Relaxed structures from a DFT study of an adlayer of cod on Ir(100)

They can include metastable forms and reference structures, such as a clean host or a free molecule. Learned potentials proposed many of the starting structures, and made any amorphous part.

A slab (C8H12Ir80), relaxed in rev-vdW-DF2 with the first 48 atoms held:
100
Lattice="10.9144 0 0 0 10.9144 0 0 0 27.5" pbc="T T F"
Ir 0 0 6
Ir 2.729 0 6
Ir 5.457 0 6
Ir 8.186 0 6
Ir 0 2.729 6
Ir 2.729 2.729 6
Ir 5.457 2.729 6
Ir 8.186 2.729 6
Ir 0 5.457 6
Ir 2.729 5.457 6
Ir 5.457 5.457 6
Ir 8.186 5.457 6
Ir 0 8.186 6
Ir 2.729 8.186 6
Ir 5.457 8.186 6
Ir 8.186 8.186 6
Ir 1.364 1.364 7.929
Ir 4.093 1.364 7.929
Ir 6.822 1.364 7.929
Ir 9.55 1.364 7.929
Ir 1.364 4.093 7.929
Ir 4.093 4.093 7.929
Ir 6.822 4.093 7.929
Ir 9.55 4.093 7.929
Ir 1.364 6.822 7.929
Ir 4.093 6.822 7.929
Ir 6.822 6.822 7.929
Ir 9.55 6.822 7.929
Ir 1.364 9.55 7.929
Ir 4.093 9.55 7.929
Ir 6.822 9.55 7.929
Ir 9.55 9.55 7.929
Ir 0 0 9.859
Ir 2.729 0 9.859
Ir 5.457 0 9.859
Ir 8.186 0 9.859
Ir 0 2.729 9.859
Ir 2.729 2.729 9.859
Ir 5.457 2.729 9.859
Ir 8.186 2.729 9.859
Ir 0 5.457 9.859
Ir 2.729 5.457 9.859
Ir 5.457 5.457 9.859
Ir 8.186 5.457 9.859
Ir 0 8.186 9.859
Ir 2.729 8.186 9.859
Ir 5.457 8.186 9.859
Ir 8.186 8.186 9.859
Ir 1.364 1.364 11.828
Ir 6.822 1.364 11.815
Ir 1.367 4.093 11.826
Ir 4.091 4.083 11.833
Ir 6.82 4.094 11.818
Ir 9.549 4.084 11.828
Ir 1.364 6.821 11.796
Ir 4.105 6.82 11.803
Ir 6.822 6.822 11.81
Ir 9.539 6.823 11.803
Ir 1.362 9.55 11.826
Ir 6.823 9.549 11.818
Ir 4.094 9.559 11.828
Ir 9.552 9.56 11.833
Ir 4.087 1.368 11.85
Ir 9.557 1.361 11.85
Ir 8.169 2.731 13.645
Ir 2.735 5.481 13.624
Ir 5.458 5.46 13.639
Ir 8.185 5.459 13.638
Ir 10.908 5.481 13.62
Ir 2.736 8.162 13.62
Ir 5.458 8.184 13.638
Ir 8.185 8.183 13.639
Ir 10.908 8.162 13.625
Ir 5.474 10.912 13.645
Ir 0.018 2.74 13.676
Ir 2.71 2.739 13.71
Ir 5.471 2.731 13.65
Ir 0.019 10.904 13.711
Ir 2.711 10.902 13.676
Ir 8.172 10.912 13.65
C 0.56 2.957 15.732
C 2.17 10.685 15.733
C 2.059 2.949 15.77
H 0.212 4.005 15.84
H 2.519 9.636 15.839
C 0.672 10.693 15.77
H 2.398 3.998 15.88
H 0.333 9.643 15.88
H 4.073 0.466 16.345
H 9.572 2.26 16.343
C 3.027 0.614 16.661
C 10.618 2.113 16.661
C 10.872 0.602 16.834
C 2.774 2.126 16.833
H 9.892 0.13 17.008
H 3.755 2.597 17.005
H 2.962 0.15 17.666
H 10.682 2.578 17.665
H 0.533 0.445 17.767
H 2.2 2.284 17.766

A slab (C8H12Ir80), relaxed in rev-vdW-DF2 with the first 48 atoms held:
100
Lattice="10.9144 0 0 0 10.9144 0 0 0 27.5" pbc="T T F"
Ir 0 0 6
Ir 2.729 0 6
Ir 5.457 0 6
Ir 8.186 0 6
Ir 0 2.729 6
Ir 2.729 2.729 6
Ir 5.457 2.729 6
Ir 8.186 2.729 6
Ir 0 5.457 6
Ir 2.729 5.457 6
Ir 5.457 5.457 6
Ir 8.186 5.457 6
Ir 0 8.186 6
Ir 2.729 8.186 6
Ir 5.457 8.186 6
Ir 8.186 8.186 6
Ir 1.364 1.364 7.929
Ir 4.093 1.364 7.929
Ir 6.822 1.364 7.929
Ir 9.55 1.364 7.929
Ir 1.364 4.093 7.929
Ir 4.093 4.093 7.929
Ir 6.822 4.093 7.929
Ir 9.55 4.093 7.929
Ir 1.364 6.822 7.929
Ir 4.093 6.822 7.929
Ir 6.822 6.822 7.929
Ir 9.55 6.822 7.929
Ir 1.364 9.55 7.929
Ir 4.093 9.55 7.929
Ir 6.822 9.55 7.929
Ir 9.55 9.55 7.929
Ir 0 0 9.859
Ir 2.729 0 9.859
Ir 5.457 0 9.859
Ir 8.186 0 9.859
Ir 0 2.729 9.859
Ir 2.729 2.729 9.859
Ir 5.457 2.729 9.859
Ir 8.186 2.729 9.859
Ir 0 5.457 9.859
Ir 2.729 5.457 9.859
Ir 5.457 5.457 9.859
Ir 8.186 5.457 9.859
Ir 0 8.186 9.859
Ir 2.729 8.186 9.859
Ir 5.457 8.186 9.859
Ir 8.186 8.186 9.859
Ir 1.365 1.356 11.826
Ir 4.096 1.363 11.826
Ir 6.816 1.356 11.832
Ir 9.544 1.367 11.813
Ir 1.358 4.098 11.806
Ir 4.093 4.098 11.801
Ir 6.834 4.088 11.8
Ir 9.547 4.094 11.808
Ir 1.379 6.841 11.836
Ir 4.09 6.828 11.832
Ir 6.821 6.824 11.808
Ir 9.553 6.819 11.809
Ir 1.372 9.547 11.847
Ir 6.808 9.556 11.83
Ir 9.55 9.552 11.809
Ir 4.079 9.536 11.85
Ir 10.89 0.01 13.639
Ir 8.187 2.731 13.636
Ir 10.909 2.734 13.634
Ir 2.721 2.759 13.622
Ir 5.466 2.752 13.624
Ir 2.728 5.442 13.628
Ir 5.466 5.437 13.621
Ir 0.001 5.454 13.635
Ir 8.186 5.457 13.637
Ir 5.501 8.159 13.648
Ir 8.198 8.183 13.628
Ir 10.887 8.18 13.627
Ir 8.193 10.912 13.648
Ir 2.73 0.03 13.685
Ir 5.424 0.001 13.713
Ir 2.714 8.186 13.841
H 5.597 8.017 15.631
C 3.255 0.431 15.715
H 3.192 1.541 15.729
C 4.716 0.073 15.766
H 3.539 6.736 15.933
C 3.467 7.832 15.908
C 2.119 8.289 15.992
H 0.613 9.767 15.991
H 5.304 0.965 16.054
H 1.406 7.458 16.07
C 4.793 8.395 16.363
C 1.515 9.532 16.592
C 5.127 9.849 16.684
H 6.224 9.884 16.791
C 2.307 10.824 16.794
H 1.556 0.697 16.969
H 5.086 7.791 17.246
H 1.117 9.227 17.58
H 4.726 10.078 17.69
H 2.885 10.751 17.733

A slab (C16H24Ir80), relaxed in rev-vdW-DF2 with the first 48 atoms held:
120
Lattice="10.9144 0 0 0 10.9144 0 0 0 27.5" pbc="T T F"
Ir 0 0 6
Ir 2.729 0 6
Ir 5.457 0 6
Ir 8.186 0 6
Ir 0 2.729 6
Ir 2.729 2.729 6
Ir 5.457 2.729 6
Ir 8.186 2.729 6
Ir 0 5.457 6
Ir 2.729 5.457 6
Ir 5.457 5.457 6
Ir 8.186 5.457 6
Ir 0 8.186 6
Ir 2.729 8.186 6
Ir 5.457 8.186 6
Ir 8.186 8.186 6
Ir 1.364 1.364 7.929
Ir 4.093 1.364 7.929
Ir 6.822 1.364 7.929
Ir 9.55 1.364 7.929
Ir 1.364 4.093 7.929
Ir 4.093 4.093 7.929
Ir 6.822 4.093 7.929
Ir 9.55 4.093 7.929
Ir 1.364 6.822 7.929
Ir 4.093 6.822 7.929
Ir 6.822 6.822 7.929
Ir 9.55 6.822 7.929
Ir 1.364 9.55 7.929
Ir 4.093 9.55 7.929
Ir 6.822 9.55 7.929
Ir 9.55 9.55 7.929
Ir 0 0 9.859
Ir 2.729 0 9.859
Ir 5.457 0 9.859
Ir 8.186 0 9.859
Ir 0 2.729 9.859
Ir 2.729 2.729 9.859
Ir 5.457 2.729 9.859
Ir 8.186 2.729 9.859
Ir 0 5.457 9.859
Ir 2.729 5.457 9.859
Ir 5.457 5.457 9.859
Ir 8.186 5.457 9.859
Ir 0 8.186 9.859
Ir 2.729 8.186 9.859
Ir 5.457 8.186 9.859
Ir 8.186 8.186 9.859
Ir 1.364 1.364 11.789
Ir 4.114 1.367 11.828
Ir 6.822 1.364 11.82
Ir 9.529 1.362 11.828
Ir 1.363 4.095 11.824
Ir 4.096 4.092 11.838
Ir 6.82 4.091 11.824
Ir 9.553 4.094 11.839
Ir 1.364 6.822 11.82
Ir 4.072 6.825 11.828
Ir 6.822 6.822 11.789
Ir 9.571 6.818 11.828
Ir 1.365 9.548 11.824
Ir 4.09 9.549 11.839
Ir 6.823 9.552 11.824
Ir 9.547 9.551 11.838
Ir 0.007 0.026 13.627
Ir 2.718 0.025 13.626
Ir 0.011 2.704 13.626
Ir 2.721 2.703 13.627
Ir 5.468 5.482 13.626
Ir 8.179 5.483 13.627
Ir 5.465 8.16 13.627
Ir 8.175 8.161 13.626
Ir 5.475 2.738 13.711
Ir 8.167 2.739 13.676
Ir 0.019 5.448 13.712
Ir 2.711 5.447 13.675
Ir 0.018 8.196 13.675
Ir 2.71 8.195 13.712
Ir 5.476 10.904 13.676
Ir 8.168 10.905 13.711
C 7.62 2.96 15.73
C 2.171 5.228 15.73
C 0.559 8.415 15.73
C 6.022 10.683 15.73
C 6.118 2.948 15.77
H 7.96 4.011 15.842
H 2.514 4.179 15.845
C 0.668 5.236 15.77
C 2.061 8.408 15.77
H 0.214 9.465 15.845
H 5.683 9.631 15.843
C 7.524 10.695 15.77
H 5.781 3.996 15.894
H 0.336 4.186 15.892
H 2.393 9.458 15.892
H 7.861 9.647 15.894
H 4.07 5.933 16.342
H 9.573 7.711 16.342
H 4.12 0.458 16.35
H 9.522 2.271 16.35
C 5.167 0.607 16.667
C 8.475 2.122 16.667
C 3.024 6.072 16.665
C 10.619 7.572 16.664
C 8.231 0.608 16.837
C 5.411 2.12 16.837
C 10.875 6.06 16.838
C 2.768 7.583 16.839
H 9.216 0.144 17.011
H 4.426 2.584 17.011
H 9.894 5.59 17.017
H 3.749 8.054 17.018
H 5.237 0.144 17.674
H 8.405 2.585 17.674
H 2.964 5.607 17.671
H 10.68 8.037 17.671
H 7.659 0.445 17.772
H 5.983 2.283 17.772
H 0.537 5.904 17.771
H 2.191 7.739 17.771

A slab (C24H36Ir80), relaxed in rev-vdW-DF2 with the first 48 atoms held:
140
Lattice="10.9144 0 0 0 10.9144 0 0 0 27.5" pbc="T T F"
Ir 0 0 6
Ir 2.729 0 6
Ir 5.457 0 6
Ir 8.186 0 6
Ir 0 2.729 6
Ir 2.729 2.729 6
Ir 5.457 2.729 6
Ir 8.186 2.729 6
Ir 0 5.457 6
Ir 2.729 5.457 6
Ir 5.457 5.457 6
Ir 8.186 5.457 6
Ir 0 8.186 6
Ir 2.729 8.186 6
Ir 5.457 8.186 6
Ir 8.186 8.186 6
Ir 1.364 1.364 7.929
Ir 4.093 1.364 7.929
Ir 6.822 1.364 7.929
Ir 9.55 1.364 7.929
Ir 1.364 4.093 7.929
Ir 4.093 4.093 7.929
Ir 6.822 4.093 7.929
Ir 9.55 4.093 7.929
Ir 1.364 6.822 7.929
Ir 4.093 6.822 7.929
Ir 6.822 6.822 7.929
Ir 9.55 6.822 7.929
Ir 1.364 9.55 7.929
Ir 4.093 9.55 7.929
Ir 6.822 9.55 7.929
Ir 9.55 9.55 7.929
Ir 0 0 9.859
Ir 2.729 0 9.859
Ir 5.457 0 9.859
Ir 8.186 0 9.859
Ir 0 2.729 9.859
Ir 2.729 2.729 9.859
Ir 5.457 2.729 9.859
Ir 8.186 2.729 9.859
Ir 0 5.457 9.859
Ir 2.729 5.457 9.859
Ir 5.457 5.457 9.859
Ir 8.186 5.457 9.859
Ir 0 8.186 9.859
Ir 2.729 8.186 9.859
Ir 5.457 8.186 9.859
Ir 8.186 8.186 9.859
Ir 1.361 1.369 11.793
Ir 4.102 1.36 11.81
Ir 6.832 1.371 11.838
Ir 9.52 1.359 11.833
Ir 1.373 4.104 11.816
Ir 4.075 4.109 11.818
Ir 6.822 4.088 11.817
Ir 9.556 4.093 11.816
Ir 1.381 6.814 11.834
Ir 4.081 6.819 11.823
Ir 6.828 6.812 11.813
Ir 9.562 6.826 11.826
Ir 1.358 9.55 11.819
Ir 4.09 9.548 11.826
Ir 9.546 9.55 11.846
Ir 6.829 9.551 11.82
Ir 0 0.024 13.626
Ir 2.72 0.034 13.621
Ir 0.025 2.716 13.616
Ir 2.729 2.72 13.623
Ir 5.434 2.742 13.624
Ir 10.903 5.441 13.618
Ir 5.457 5.45 13.612
Ir 5.467 8.166 13.617
Ir 8.179 8.161 13.644
Ir 8.201 2.767 13.705
Ir 8.177 5.44 13.698
Ir 0.036 8.191 13.706
Ir 2.727 8.219 13.678
Ir 5.464 10.906 13.68
Ir 8.149 10.893 13.723
Ir 2.741 5.472 13.855
H 10.894 5.344 15.634
C 2.203 8.668 15.696
H 2.26 9.782 15.696
C 5.959 10.698 15.745
C 8.244 3.355 15.776
C 8.179 4.859 15.768
C 0.741 8.311 15.752
C 7.457 10.813 15.781
C 2.057 5.173 15.938
H 4.837 7.196 15.93
H 1.992 4.077 15.989
C 3.397 5.643 15.996
H 0.165 9.206 16.049
H 5.661 9.66 15.977
H 7.751 0.891 16.146
H 7.284 2.93 16.124
H 4.112 4.816 16.088
H 6.076 5.18 16.095
H 9.123 5.283 16.126
H 5.304 1.799 16.242
H 7.901 8.729 16.174
H 9.538 1.693 16.326
H 10.354 3.243 16.256
C 0.735 5.734 16.393
H 9.281 9.826 16.351
H 4.091 0.55 16.512
H 7.096 6.567 16.517
C 5.17 0.763 16.614
C 9.409 2.76 16.569
C 7.036 5.467 16.564
C 3.975 6.911 16.569
C 8.203 9.729 16.554
C 0.348 7.181 16.685
H 10.161 7.18 16.772
C 3.132 8.16 16.794
H 3.85 8.964 17.015
H 0.442 5.144 17.283
H 4.425 6.634 17.544
H 0.713 7.44 17.7
H 2.539 8.038 17.72
C 7.022 4.994 18.043
C 5.585 0.714 18.11
C 9.242 2.872 18.113
H 6.724 3.933 18.071
C 8.017 9.781 18.096
H 6.589 1.159 18.205
H 8.27 2.419 18.377
H 8.291 10.796 18.435
H 8.763 9.097 18.535
H 10.014 2.234 18.574
H 6.245 5.56 18.584
C 6.652 9.412 18.61
H 4.894 1.356 18.683
C 9.331 4.252 18.709
C 8.354 5.173 18.707
C 5.593 10.234 18.658
H 6.528 8.384 18.969
H 4.648 9.85 19.056
H 10.278 4.512 19.194
H 8.553 6.148 19.166

A slab (C24H36Ir80), relaxed in rev-vdW-DF2 with the first 48 atoms held:
140
Lattice="10.9144 0 0 0 10.9144 0 0 0 27.5" pbc="T T F"
Ir 0 0 6
Ir 2.729 0 6
Ir 5.457 0 6
Ir 8.186 0 6
Ir 0 2.729 6
Ir 2.729 2.729 6
Ir 5.457 2.729 6
Ir 8.186 2.729 6
Ir 0 5.457 6
Ir 2.729 5.457 6
Ir 5.457 5.457 6
Ir 8.186 5.457 6
Ir 0 8.186 6
Ir 2.729 8.186 6
Ir 5.457 8.186 6
Ir 8.186 8.186 6
Ir 1.364 1.364 7.929
Ir 4.093 1.364 7.929
Ir 6.822 1.364 7.929
Ir 9.55 1.364 7.929
Ir 1.364 4.093 7.929
Ir 4.093 4.093 7.929
Ir 6.822 4.093 7.929
Ir 9.55 4.093 7.929
Ir 1.364 6.822 7.929
Ir 4.093 6.822 7.929
Ir 6.822 6.822 7.929
Ir 9.55 6.822 7.929
Ir 1.364 9.55 7.929
Ir 4.093 9.55 7.929
Ir 6.822 9.55 7.929
Ir 9.55 9.55 7.929
Ir 0 0 9.859
Ir 2.729 0 9.859
Ir 5.457 0 9.859
Ir 8.186 0 9.859
Ir 0 2.729 9.859
Ir 2.729 2.729 9.859
Ir 5.457 2.729 9.859
Ir 8.186 2.729 9.859
Ir 0 5.457 9.859
Ir 2.729 5.457 9.859
Ir 5.457 5.457 9.859
Ir 8.186 5.457 9.859
Ir 0 8.186 9.859
Ir 2.729 8.186 9.859
Ir 5.457 8.186 9.859
Ir 8.186 8.186 9.859
Ir 4.104 1.349 11.807
Ir 1.36 1.36 11.789
Ir 6.832 1.366 11.835
Ir 9.522 1.368 11.829
Ir 1.363 4.105 11.818
Ir 4.086 4.099 11.808
Ir 6.831 4.086 11.816
Ir 9.565 4.102 11.839
Ir 1.381 6.841 11.838
Ir 4.08 6.827 11.825
Ir 6.827 6.807 11.81
Ir 9.565 6.808 11.834
Ir 1.364 9.546 11.823
Ir 4.078 9.539 11.835
Ir 6.819 9.546 11.816
Ir 9.54 9.557 11.822
Ir 2.713 0.027 13.622
Ir 10.913 0.021 13.622
Ir 0.029 2.709 13.62
Ir 2.735 2.702 13.611
Ir 5.437 2.736 13.621
Ir 5.454 5.445 13.625
Ir 5.473 8.157 13.608
Ir 8.173 8.164 13.626
Ir 10.874 8.211 13.635
Ir 8.198 2.759 13.695
Ir 2.742 5.438 13.681
Ir 8.177 5.433 13.711
Ir 0.061 5.479 13.715
Ir 5.463 10.896 13.674
Ir 8.151 10.893 13.719
Ir 2.74 8.195 13.843
H 10.734 8.41 15.62
C 2.241 5.12 15.725
C 5.976 10.637 15.726
C 8.218 3.287 15.772
H 2.289 4.011 15.764
C 8.185 4.79 15.767
C 0.787 5.503 15.775
C 7.466 10.807 15.775
C 1.946 8.659 15.872
H 5.74 9.579 15.935
H 1.869 9.756 15.859
C 3.286 8.198 15.986
H 7.709 0.895 16.146
H 7.245 2.884 16.11
H 0.213 4.622 16.101
H 6.085 5.133 16.121
H 9.15 5.19 16.097
H 4.851 6.835 16.126
H 8.044 8.747 16.129
H 3.989 9.032 16.06
H 10.328 3.077 16.241
H 9.447 1.576 16.324
H 5.254 1.695 16.293
C 0.641 8.092 16.354
H 9.334 9.938 16.378
H 4.066 0.408 16.469
H 7.129 6.516 16.515
C 8.261 9.756 16.547
C 5.137 0.641 16.614
C 9.361 2.646 16.562
C 7.058 5.417 16.573
C 0.392 6.638 16.708
C 3.897 6.994 16.655
C 3.195 5.64 16.794
H 3.995 4.887 16.903
H 10.222 6.564 16.899
H 0.345 8.705 17.232
H 0.862 6.434 17.69
H 4.189 7.329 17.671
H 2.645 5.615 17.756
C 5.502 0.528 18.119
C 9.212 2.785 18.103
H 6.731 3.909 18.105
C 7.057 4.962 18.059
C 8.021 9.738 18.082
H 6.479 1.014 18.279
H 8.223 2.377 18.381
H 8.793 9.085 18.524
C 6.665 9.258 18.522
H 8.215 10.753 18.471
H 9.962 2.123 18.567
H 6.304 5.554 18.605
C 5.56 10.016 18.576
H 4.76 1.098 18.702
C 9.367 4.173 18.663
C 8.412 5.115 18.684
H 6.588 8.201 18.802
H 4.618 9.557 18.894
H 10.349 4.422 19.078
H 8.653 6.097 19.108

A slab (C24H36Ir80), relaxed in rev-vdW-DF2 with the first 48 atoms held:
140
Lattice="10.9144 0 0 0 10.9144 0 0 0 27.5" pbc="T T F"
Ir 0 0 6
Ir 2.729 0 6
Ir 5.457 0 6
Ir 8.186 0 6
Ir 0 2.729 6
Ir 2.729 2.729 6
Ir 5.457 2.729 6
Ir 8.186 2.729 6
Ir 0 5.457 6
Ir 2.729 5.457 6
Ir 5.457 5.457 6
Ir 8.186 5.457 6
Ir 0 8.186 6
Ir 2.729 8.186 6
Ir 5.457 8.186 6
Ir 8.186 8.186 6
Ir 1.364 1.364 7.929
Ir 4.093 1.364 7.929
Ir 6.822 1.364 7.929
Ir 9.55 1.364 7.929
Ir 1.364 4.093 7.929
Ir 4.093 4.093 7.929
Ir 6.822 4.093 7.929
Ir 9.55 4.093 7.929
Ir 1.364 6.822 7.929
Ir 4.093 6.822 7.929
Ir 6.822 6.822 7.929
Ir 9.55 6.822 7.929
Ir 1.364 9.55 7.929
Ir 4.093 9.55 7.929
Ir 6.822 9.55 7.929
Ir 9.55 9.55 7.929
Ir 0 0 9.859
Ir 2.729 0 9.859
Ir 5.457 0 9.859
Ir 8.186 0 9.859
Ir 0 2.729 9.859
Ir 2.729 2.729 9.859
Ir 5.457 2.729 9.859
Ir 8.186 2.729 9.859
Ir 0 5.457 9.859
Ir 2.729 5.457 9.859
Ir 5.457 5.457 9.859
Ir 8.186 5.457 9.859
Ir 0 8.186 9.859
Ir 2.729 8.186 9.859
Ir 5.457 8.186 9.859
Ir 8.186 8.186 9.859
Ir 1.352 1.355 11.803
Ir 4.097 1.362 11.804
Ir 6.832 1.375 11.84
Ir 1.372 4.107 11.81
Ir 4.084 4.095 11.803
Ir 6.826 4.084 11.806
Ir 9.557 4.094 11.817
Ir 1.352 6.846 11.834
Ir 4.092 6.819 11.795
Ir 6.839 6.814 11.804
Ir 9.565 6.834 11.838
Ir 1.358 9.543 11.844
Ir 4.083 9.55 11.821
Ir 6.83 9.556 11.818
Ir 9.521 1.352 11.854
Ir 9.552 9.554 11.855
Ir -0.001 0.039 13.649
Ir 2.725 0.03 13.627
Ir 0.028 2.724 13.621
Ir 2.721 2.727 13.628
Ir 5.432 2.753 13.617
Ir 10.911 5.432 13.63
Ir 5.447 5.451 13.61
Ir 5.477 8.17 13.598
Ir 8.17 8.176 13.634
Ir 5.443 0.008 13.662
Ir 8.198 2.777 13.71
Ir 8.167 5.447 13.686
Ir 2.736 5.479 13.689
Ir 2.778 8.163 13.676
Ir 0.033 8.148 13.844
Ir 8.12 10.892 13.761
H 0.638 5.21 15.565
H 4.237 7.472 15.729
C 3.132 7.555 15.7
C 5.779 10.899 15.742
C 8.209 3.41 15.775
C 8.126 4.913 15.754
C 2.624 6.135 15.752
C 0.324 9.188 15.822
H 10.537 10.043 15.816
H 2.063 10.421 15.822
C 7.279 10.913 15.813
H 5.997 5.247 16.041
C 10.634 7.901 15.987
H 5.403 9.903 16.031
H 5.253 2.071 16.087
H 7.252 2.98 16.119
H 9.076 5.349 16.097
H 9.541 7.91 16.053
H 7.645 0.976 16.153
H 3.392 5.469 16.18
H 9.529 1.776 16.342
H 10.309 3.353 16.301
C 1.26 5.78 16.337
H 7.463 8.826 16.321
H 3.942 0.931 16.36
C 5.026 1.067 16.51
C 6.96 5.521 16.529
H 7.023 6.621 16.488
C 1.63 9.608 16.454
C 9.372 2.839 16.588
H 8.945 9.773 16.555
C 7.857 9.8 16.674
C 2.741 8.599 16.751
C 0.307 6.83 16.899
H 3.642 9.202 16.942
H 1.407 4.996 17.104
H 10.37 6.263 17.302
H 1.361 10.117 17.404
H 2.547 8.075 17.703
H 0.755 7.329 17.774
C 5.356 1.081 18.027
H 6.615 3.979 18.023
C 6.908 5.042 18.006
C 9.161 2.942 18.126
H 6.388 1.442 18.158
C 7.6 9.947 18.201
H 8.189 2.474 18.364
H 7.95 0.034 18.507
H 4.693 1.811 18.52
H 6.112 5.603 18.524
H 9.93 2.316 18.608
C 5.21 10.637 18.642
C 9.216 4.326 18.716
C 8.225 5.23 18.698
H 8.263 9.224 18.706
C 6.19 9.721 18.672
H 4.217 10.36 19.011
H 8.407 6.213 19.149
H 5.96 8.725 19.066
H 10.161 4.608 19.195

A slab (C24H36Ir80), relaxed in rev-vdW-DF2 with the first 48 atoms held:
140
Lattice="10.9144 0 0 0 10.9144 0 0 0 27.5" pbc="T T F"
Ir 0 0 6
Ir 2.729 0 6
Ir 5.457 0 6
Ir 8.186 0 6
Ir 0 2.729 6
Ir 2.729 2.729 6
Ir 5.457 2.729 6
Ir 8.186 2.729 6
Ir 0 5.457 6
Ir 2.729 5.457 6
Ir 5.457 5.457 6
Ir 8.186 5.457 6
Ir 0 8.186 6
Ir 2.729 8.186 6
Ir 5.457 8.186 6
Ir 8.186 8.186 6
Ir 1.364 1.364 7.929
Ir 4.093 1.364 7.929
Ir 6.822 1.364 7.929
Ir 9.55 1.364 7.929
Ir 1.364 4.093 7.929
Ir 4.093 4.093 7.929
Ir 6.822 4.093 7.929
Ir 9.55 4.093 7.929
Ir 1.364 6.822 7.929
Ir 4.093 6.822 7.929
Ir 6.822 6.822 7.929
Ir 9.55 6.822 7.929
Ir 1.364 9.55 7.929
Ir 4.093 9.55 7.929
Ir 6.822 9.55 7.929
Ir 9.55 9.55 7.929
Ir 0 0 9.859
Ir 2.729 0 9.859
Ir 5.457 0 9.859
Ir 8.186 0 9.859
Ir 0 2.729 9.859
Ir 2.729 2.729 9.859
Ir 5.457 2.729 9.859
Ir 8.186 2.729 9.859
Ir 0 5.457 9.859
Ir 2.729 5.457 9.859
Ir 5.457 5.457 9.859
Ir 8.186 5.457 9.859
Ir 0 8.186 9.859
Ir 2.729 8.186 9.859
Ir 5.457 8.186 9.859
Ir 8.186 8.186 9.859
Ir 1.36 1.367 11.804
Ir 4.106 1.373 11.803
Ir 9.54 1.353 11.841
Ir 1.374 4.093 11.821
Ir 4.099 4.1 11.844
Ir 9.542 4.086 11.818
Ir 1.366 6.824 11.795
Ir 4.105 6.797 11.834
Ir 6.807 6.808 11.838
Ir 9.534 6.828 11.804
Ir 1.374 9.548 11.803
Ir 4.086 9.536 11.81
Ir 6.815 9.549 11.817
Ir 9.546 9.559 11.806
Ir 6.851 1.376 11.855
Ir 6.819 4.088 11.855
Ir 2.736 0.001 13.628
Ir 5.429 0.004 13.621
Ir 2.732 2.698 13.627
Ir 8.202 5.466 13.633
Ir 10.894 5.473 13.598
Ir 0.011 8.192 13.609
Ir 5.461 8.212 13.63
Ir 0.026 10.89 13.617
Ir 0.015 2.721 13.662
Ir 5.458 2.688 13.65
Ir 2.68 5.481 13.675
Ir 2.722 8.164 13.689
Ir 8.205 8.194 13.684
Ir 8.173 10.863 13.713
Ir 8.252 2.749 13.762
Ir 5.425 5.495 13.843
H 4.826 8.429 15.561
C 10.591 2.75 15.743
C 2.327 6.09 15.701
H 1.222 6.175 15.73
C 9.092 2.724 15.813
H 3.387 3.227 15.816
H 5.828 3.595 15.81
C 5.13 4.453 15.82
C 2.837 7.509 15.751
C 8.259 8.717 15.752
C 8.172 10.219 15.777
H 0.044 3.75 16.031
C 5.739 5.737 15.986
H 10.392 8.387 16.02
H 0.221 0.668 16.095
H 8.733 1.742 16.15
H 6.832 5.725 16.052
H 7.313 8.277 16.1
H 9.13 10.651 16.115
H 2.071 8.177 16.182
H 8.893 4.807 16.329
C 4.203 7.861 16.335
H 6.075 10.269 16.318
H 6.853 0.934 16.363
H 1.522 1.82 16.367
C 0.438 1.675 16.515
C 3.824 4.036 16.451
H 9.37 7.008 16.471
C 9.432 8.109 16.515
H 7.415 3.85 16.55
C 7.013 10.783 16.601
C 8.502 3.83 16.675
C 2.717 5.048 16.752
H 1.815 4.447 16.949
C 5.155 6.811 16.897
H 4.059 8.648 17.099
H 6.009 7.379 17.296
H 4.091 3.522 17.4
H 2.918 5.573 17.703
H 4.71 6.316 17.775
C 0.107 1.66 18.031
C 9.497 8.581 17.993
H 9.785 9.645 18.012
C 7.237 10.671 18.137
H 9.993 1.285 18.161
C 8.751 3.678 18.203
H 8.209 0.224 18.37
H 0.778 0.939 18.526
H 8.413 2.67 18.502
H 10.299 8.022 18.503
H 6.47 0.377 18.63
C 0.233 3.02 18.649
C 10.155 3.922 18.681
H 8.075 4.39 18.708
C 8.186 8.384 18.694
C 7.191 9.284 18.721
H 1.221 3.308 19.023
H 10.37 4.92 19.078
H 8.012 7.399 19.144
H 6.251 8.996 19.206
